O vacancy complexed with NH near the m-HfO$_2$(001)/a-SiO$_2$ heterointerface, 2.0 Å from interface 1 on the amorphous SiO$_2$ side; HISS (remark: one site in one model; a metastable level in HSE06; the same calculation in HSE06 missed its lab check); transition level above valence band of monoclinic HfO2 (+3/+2): 2.55 eV; transition level above valence band of monoclinic HfO2 (+2/+1): 2.05 eV